- KCuPdSe5 [P21/m]: HSE06 calculated min. direct gap 1.88 eV
- Ruddlesden-Popper Sr2ZrO4 [I4/mmm, no. 139]: HSE06 calculated min. direct gap 4.95 eV, calculated band gap with SOC 4.73 eV
- cubic HfOS [P213, no. 198]: HSE06 calculated min. direct gap 4.78 eV, calculated band gap with SOC 3.88 eV
- AcBiOTe2 [P4/nmm]: HSE06 calculated min. direct gap 1.02 eV, calculated band gap with SOC 0.19 eV